Q: What does PBEsol give for MoW5Al8 (Cmmm) (remark: doubtful: the cell and its end members may not have kept one structure)?
A: The energy of mixing from W3Al4 and Mo3Al4 in the I4/mmm structure is -5.021 meV/atom.